Computed values

LC-ωPBE-D3(BJ)/SMD//B3LYP-D4 gives NH3-mediated aqueous Si–N bond hydrolysis in the Si(OSiH3)(NH2)2-NHSiH3 cluster model of SiO_xN_y (plus 3 explicit H2O, etchant conc. 1 M, proceeding associatively) (remark: this method missed its lab check; the change with temperature is unreliable; probably overstates the barrier, as another protonated group would leave first; ωB97M-V's Si-N barriers are far below those from measured etch rates) a log10 of the reaction rate per bond in 1/s from the Eyring equation at 80 °C with 1 M etchant of 3.8.

ωB97M-V/C-PCM//B3LYP-D4 gives the aqueous cleavage of the Si-O bond of Si(OH)3-OSiH3 (a cluster model of SiO2) by H3PO4 (6 further explicit waters, etchant at 1 mol/L, associative path) (remark: this method missed its lab check; the change with temperature is unreliable) a log10 of the reaction rate per bond in 1/s from the Eyring equation at 80 °C with 1 M etchant of 0.5 and a log10 of the reaction rate per bond in 1/s from the Eyring equation at 160 °C with 1 M etchant of 1.0.

PBE0-D3(BJ)/SMD//B3LYP-D4 predicts that the Si(OH)3-SiH2OH + CH3CO3H reaction (aqueous Si-Si oxidation, cluster model of Si) (3 additional explicit water molecules, 1 M etchant, stepwise oxidation) (remark: this method missed its lab check; the change with temperature is unreliable; a lower path may exist) has a log10 of the reaction rate per bond in 1/s from the Eyring equation at 80 °C with 1 M etchant of 0.2.

PBE0-D3(BJ)/SMD//B3LYP-D4 predicts that aqueous-phase Si–H hydrolysis by H2O in the SiH(SiH3)(OH)-H cluster model of Si (in neat water with 3 additional explicit waters, associative route) (remark: this method missed its lab check; the change with temperature is unreliable) has a base-10 logarithm of the per-bond Eyring rate (s⁻¹) in neat water at 80 °C of -2.0 and a base-10 logarithm of the per-bond Eyring rate (s⁻¹) in neat water at 160 °C of -0.8.

PBE0-D3(BJ)/SMD//B3LYP-D4 gives the cleavage of the Si-N bond in Si(NH2)(OH)2-NHSiH3 (Si3N4 cluster model) by aqueous HF in the presence of H3PO4 (extra explicit H2O: 3, etchant: 1 mol/L, preassociated, mechanism: associative) (remark: this method missed its lab check; the change with temperature is unreliable; probably overstates the barrier, as another protonated group would leave first; ωB97M-V's Si-N barriers are far below those from measured etch rates) a lg(k/s⁻¹) per bond from Eyring theory at 80 °C and c(preassociated etchant) = 1 mol/L of 5.0 and a lg(k/s⁻¹) per bond from Eyring theory at 160 °C and c(preassociated etchant) = 1 mol/L of 6.7.

LC-ωPBE-D3(BJ)/SMD//B3LYP-D4 predicts that the aqueous cleavage of the Si-O bond of Si(CH3)2(OH)-OH (a cluster model of a low-k organosilicate) by water (3 further explicit waters, in pure water, associative path) (remark: this method missed its lab check; the change with temperature is unreliable) has a base-10 logarithm of the per-bond Eyring rate (s⁻¹) in neat water at 80 °C of -9.1 and a base-10 logarithm of the per-bond Eyring rate (s⁻¹) in neat water at 160 °C of -6.8.

PBE0-D3(BJ)/SMD//B3LYP-D4 predicts that HF2⁻ attack on a Si(OH)2F-OSiH3 cluster representing SiO2 with Si–O bond rupture in aqueous medium (no further explicit waters, etchant at 1 mol/L, associative path) (remark: this method missed its lab check; the change with temperature is unreliable; with so few waters the barrier may be far off) has a log10 of the reaction rate per bond in 1/s from the Eyring equation at 80 °C with 1 M etchant of 6.6.

LC-ωPBE-D3(BJ)/SMD//B3LYP-D4 predicts that Cd–Te bond cleavage in Cd(OH)(H2O)2-TeH (a cluster model of CdTe) by H3PO4 in aqueous solution (3 extra explicit H2O, [etchant] = 1 M, incoming ligand coordinates to the metal first) (remark: this method missed its lab check; the change with temperature is unreliable; the metal has fewer neighbors than in many solids, so may react far more easily than its film; the metal may hold too few waters; ωB97M-V's barriers on metals are below measured ones) has a log10 of the reaction rate per bond in 1/s from the Eyring equation at 80 °C with 1 M etchant of 4.8 and a log10 of the reaction rate per bond in 1/s from the Eyring equation at 160 °C with 1 M etchant of 6.7.

PBE0-D3(BJ)/SMD//B3LYP-D4 gives the aqueous cleavage of the Ge-Ge bond of GeH(GeH3)2-GeH3 (a cluster model of germanium) by water (helped by NH3) (3 further explicit waters, etchant at 1 mol/L, direct path with no adduct) (remark: this method missed its lab check; the change with temperature is unreliable; ωB97M-V's barriers for Ge and SiGe are far above those from measured etch rates) a log10 of the reaction rate per bond in 1/s from the Eyring equation at 80 °C with 1 M etchant of -8.7.

r2SCAN-D4/SMD//B3LYP-D4 predicts that the aqueous cleavage of the Si-O bond of Si(OH)2F-OSi(OH)3 (a cluster model of SiO2) by F⁻ (2 further explicit waters, etchant at 1 mol/L, associative path) (remark: this method missed its lab check; the change with temperature is unreliable) has a log10 of the reaction rate per bond in 1/s from the Eyring equation at 80 °C with 1 M etchant of 4.1.

PBE0-D3(BJ)/SMD//B3LYP-D4 predicts that the splitting of the silicon model compound SiF3-SiH3 at the Si-Si bond by the NH2O⁻ anion in water (plus 3 explicit H2O, etchant conc. 1 M, proceeding associatively) (remark: this method missed its lab check; the change with temperature is unreliable) has a log10 of the reaction rate per bond in 1/s from the Eyring equation at 80 °C with 1 M etchant of 5.3.

LC-ωPBE-D3(BJ)/SMD//B3LYP-D4 gives acid hydrolysis of the Ti–O bond in the TiO2 cluster model Ti(OH)F2-OTi(OH)3 by aqueous H3O⁺ (microsolvated by 3 additional H2O, c(etchant) = 1 mol/L, bond hydrolysis) (remark: this method missed its lab check; the change with temperature is unreliable; the metal has fewer neighbors than in many solids, so may react far more easily than its film; the metal may hold too few waters; ωB97M-V's barriers on metals are below measured ones; forms with a further bridge, which can be much lower, were left out) a log10 of the reaction rate per bond in 1/s from the Eyring equation at 80 °C with 1 M etchant of 6.5 and a log10 of the reaction rate per bond in 1/s from the Eyring equation at 160 °C with 1 M etchant of 7.2.

DLPNO-CCSD(T)/CBS//B3LYP-D4 plus ωB97M-V/SMD solvation predicts that the cleavage of the Si-H bond of SiH2(CH3)-H (a cluster model of hydrogen-rich SiC or SiCO) by HF2⁻ in aqueous solution (plus 3 explicit H2O, etchant conc. 1 M, proceeding associatively) (remark: this method missed its lab check; the change with temperature is unreliable) has a log10 of the reaction rate per bond in 1/s from the Eyring equation at 80 °C with 1 M etchant of -1.3.

PBE0-D3(BJ)/SMD//B3LYP-D4 predicts that Zr–O bond cleavage by HF in the zirconium silicate cluster model ZrF3-OSi(OH)3 in aqueous solution (3 extra explicit H2O, [etchant] = 1 M, incoming ligand coordinates to the metal first) (remark: this method missed its lab check; the change with temperature is unreliable; the metal has fewer neighbors than in many solids, so may react far more easily than its film; the metal may hold too few waters; ωB97M-V's barriers on metals are below measured ones; forms with a further bridge, which can be much lower, were left out) has a log10 of the reaction rate per bond in 1/s from the Eyring equation at 80 °C with 1 M etchant of 7.5.

LC-ωPBE-D3(BJ)/SMD//B3LYP-D4 predicts that acid-hydrolytic Ge-H bond rupture in the Ge(SiH3)3-H cluster of SiGe with H3O⁺ in water (direct mechanism with no adduct intermediate, 3 additional explicit waters, etchant concentration 1 mol/L) (remark: this method missed its lab check; the change with temperature is unreliable; ωB97M-V's barriers for Ge and SiGe are far above those from measured etch rates) has a log10 of the reaction rate per bond in 1/s from the Eyring equation at 80 °C with 1 M etchant of -11.6 and a log10 of the reaction rate per bond in 1/s from the Eyring equation at 160 °C with 1 M etchant of -8.6.

ωB97M-V/C-PCM//B3LYP-D4 predicts that Si-Si bond cleavage in SiH2(SiH3)-SiH3 (a cluster model of silicon) by F⁻ in aqueous solution (no further explicit waters, etchant at 1 mol/L, associative path) (remark: this method missed its lab check; the change with temperature is unreliable; rough, as its top isn't a saddle; with so few waters the barrier may be far off) has a log10 of the reaction rate per bond in 1/s from the Eyring equation at 80 °C with 1 M etchant of 5.1.

LC-ωPBE-D3(BJ)/SMD//B3LYP-D4 gives the aqueous oxidation of the Ge-Ge bond of GeH3-GeH3 (a cluster model of germanium) by peracetic acid with HF (one-step oxidation by 1 molar preassociated etchant with 3 added explicit waters) (remark: this method missed its lab check; the change with temperature is unreliable; B3LYP-D4 and ωB97M-V disagree, so the saddle may be misplaced; ωB97M-V's barriers for Ge and SiGe are far above those from measured etch rates) a lg(k/s⁻¹) per bond from Eyring theory at 80 °C and c(preassociated etchant) = 1 mol/L of -15.5.

PBE0-D3(BJ)/SMD//B3LYP-D4 predicts that OH⁻ attack on a TaO(OH)2-OTaO(OH)2 cluster representing Ta2O5 with Ta–O bond rupture in aqueous medium (microsolvated by 3 additional H2O, c(etchant) = 1 mol/L, bond hydrolysis) (remark: this method missed its lab check; the change with temperature is unreliable; the metal has fewer neighbors than in many solids, so may react far more easily than its film; the metal may hold too few waters; ωB97M-V's barriers on metals are below measured ones; forms with a further bridge, which can be much lower, were left out) has a log10 of the reaction rate per bond in 1/s from the Eyring equation at 80 °C with 1 M etchant of 5.4.

LC-ωPBE-D3(BJ)/SMD//B3LYP-D4 gives the aqueous cleavage of the Si-Br bond of SiH3-Br by HF2⁻ (3 further explicit waters, etchant at 1 mol/L, associative path) (remark: this method missed its lab check; the change with temperature is unreliable; rough, as its top isn't a saddle) a log10 of the reaction rate per bond in 1/s from the Eyring equation at 80 °C with 1 M etchant of 7.9.

r2SCAN-D4/SMD//B3LYP-D4 predicts that Si–O bond cleavage in Si(OSiH3)3-OSiH3 (SiO2 cluster model) by HO2⁻ in aqueous solution with the anion's O–O bond left intact (plus 3 explicit H2O, etchant conc. 1 M, proceeding associatively) (remark: this method missed its lab check; the change with temperature is unreliable) has a log10 of the reaction rate per bond in 1/s from the Eyring equation at 80 °C with 1 M etchant of 3.3.

LC-ωPBE-D3(BJ)/SMD//B3LYP-D4 gives the aqueous cleavage of the Ti-O bond of Ti(OH)3-OTi(OH)3 (a cluster model of TiO2) by Cl⁻ (3 further explicit waters, etchant at 1 mol/L, a path on which the metal first binds the new group) (remark: this method missed its lab check; the change with temperature is unreliable; the metal has fewer neighbors than in many solids, so may react far more easily than its film; the metal may hold too few waters; ωB97M-V's barriers on metals are below measured ones; forms with a further bridge, which can be much lower, were left out) a log10 of the reaction rate per bond in 1/s from the Eyring equation at 80 °C with 1 M etchant of 4.2.

r2SCAN-D4/SMD//B3LYP-D4 predicts that silicon–bromine bond cleavage by H3PO4 in aqueous media on a halogen-etched silicon surface modeled as a Si(SiH3)3–Br cluster (plus 3 explicit H2O, etchant conc. 1 M, proceeding associatively) (remark: this method missed its lab check; the change with temperature is unreliable) has a log10 of the reaction rate per bond in 1/s from the Eyring equation at 80 °C with 1 M etchant of 6.5 and a log10 of the reaction rate per bond in 1/s from the Eyring equation at 160 °C with 1 M etchant of 5.9.

ωB97M-V/C-PCM//B3LYP-D4 gives the cleavage of the Si-N bond in Si(NHSiH3)(NH2)2-NH2 (Si3N4 cluster model) by aqueous HF in the presence of H3PO4 (extra explicit H2O: 3, etchant: 1 mol/L, preassociated, mechanism: associative) (remark: this method missed its lab check; the change with temperature is unreliable; ωB97M-V's Si-N barriers are far below those from measured etch rates) a lg(k/s⁻¹) per bond from Eyring theory at 80 °C and c(preassociated etchant) = 1 mol/L of 0.5 and a lg(k/s⁻¹) per bond from Eyring theory at 160 °C and c(preassociated etchant) = 1 mol/L of 2.6.

DLPNO-CCSD(T)/CBS//B3LYP-D4 plus ωB97M-V/SMD solvation gives acid hydrolysis of the Si–O bond in the low-k organosilicate cluster model Si(CH3)(OH)2-OH by aqueous H3O⁺ (plus 3 explicit H2O, etchant conc. 1 M, proceeding associatively) (remark: this method missed its lab check; the change with temperature is unreliable; probably too high, as the hydronium must stay beside the bond) a log10 of the reaction rate per bond in 1/s from the Eyring equation at 80 °C with 1 M etchant of -0.8 and a log10 of the reaction rate per bond in 1/s from the Eyring equation at 160 °C with 1 M etchant of -0.1.

r2SCAN-D4/SMD//B3LYP-D4 predicts that the aqueous cleavage of the Ge-O bond of GeF3-OSi(OH)3 (a cluster model of a silicate of Ge) by water (in neat water with 3 additional explicit waters, associative route) (remark: this method missed its lab check; the change with temperature is unreliable) has a base-10 logarithm of the per-bond Eyring rate (s⁻¹) in neat water at 80 °C of 6.1 and a base-10 logarithm of the per-bond Eyring rate (s⁻¹) in neat water at 160 °C of 7.2.

ωB97M-V/C-PCM//B3LYP-D4 predicts that aqueous-phase Si–Si bond scission in the SiF3-SiH3 cluster model of Si through acid hydrolysis by H3O⁺ (plus 3 explicit H2O, etchant conc. 1 M, proceeding associatively) (remark: this method missed its lab check; the change with temperature is unreliable; probably too high, as the hydronium must stay beside the bond) has a log10 of the reaction rate per bond in 1/s from the Eyring equation at 80 °C with 1 M etchant of -18.9 and a log10 of the reaction rate per bond in 1/s from the Eyring equation at 160 °C with 1 M etchant of -14.9.

LC-ωPBE-D3(BJ)/SMD//B3LYP-D4 gives the cleavage of the Si–O bond in the cluster model Si(NH2)(OH)2–OSiH3 of silicon oxynitride by HF2⁻ and NH4⁺ in water (extra explicit H2O: 3, etchant: 1 mol/L, preassociated, mechanism: associative) (remark: this method missed its lab check; the change with temperature is unreliable; probably overstates the barrier, as another protonated group would leave first; a lower path may exist) a lg(k/s⁻¹) per bond from Eyring theory at 80 °C and c(preassociated etchant) = 1 mol/L of 3.6.

ωB97M-V/C-PCM//B3LYP-D4 gives the aqueous cleavage of the Si-O bond of Si(CH3)(OH)2-OSiH3 (a cluster model of a low-k organosilicate) by HF2⁻ (6 further explicit waters, etchant at 1 mol/L, associative path) (remark: this method missed its lab check; the change with temperature is unreliable) a log10 of the reaction rate per bond in 1/s from the Eyring equation at 80 °C with 1 M etchant of 1.0.

LC-ωPBE-D3(BJ)/SMD//B3LYP-D4 gives Si–O bond cleavage in Si(OH)3-OTi(OH)3 (titanium silicate cluster model) by H3PO4 in aqueous solution (plus 3 explicit H2O, etchant conc. 1 M, proceeding associatively) (remark: this method missed its lab check; the change with temperature is unreliable; the metal has fewer neighbors than in many solids, so may react far more easily than its film; the metal may hold too few waters; forms with a further bridge, which can be much lower, were left out) a log10 of the reaction rate per bond in 1/s from the Eyring equation at 80 °C with 1 M etchant of 4.9 and a log10 of the reaction rate per bond in 1/s from the Eyring equation at 160 °C with 1 M etchant of 4.6.

r2SCAN-D4/SMD//B3LYP-D4 predicts that neutral Si–O bond hydrolysis in Si(OH)2F–OSi(OH)3 (SiO2 cluster model) in water (in neat water with 4 additional explicit waters, associative route) (remark: this method missed its lab check; the change with temperature is unreliable) has a base-10 logarithm of the per-bond Eyring rate (s⁻¹) in neat water at 80 °C of 4.6 and a base-10 logarithm of the per-bond Eyring rate (s⁻¹) in neat water at 160 °C of 4.1.

r2SCAN-D4/SMD//B3LYP-D4 gives Si–O bond cleavage in Si(OSiH3)(OH)2-OSiH3 (a cluster model of SiO2) by H3PO4 in aqueous solution (plus 6 explicit H2O, etchant conc. 1 M, proceeding associatively) (remark: this method missed its lab check; the change with temperature is unreliable) a log10 of the reaction rate per bond in 1/s from the Eyring equation at 80 °C with 1 M etchant of 1.2 and a log10 of the reaction rate per bond in 1/s from the Eyring equation at 160 °C with 1 M etchant of 1.2.

r2SCAN-D4/SMD//B3LYP-D4 gives the aqueous cleavage of the Si-O bond of SiF3-OSiH3 (a cluster model of SiO2) by F⁻ (no further explicit waters, etchant at 1 mol/L, associative path) (remark: this method missed its lab check; the change with temperature is unreliable; rough, as its top isn't a saddle; with so few waters the barrier may be far off) a log10 of the reaction rate per bond in 1/s from the Eyring equation at 80 °C with 1 M etchant of -8.1.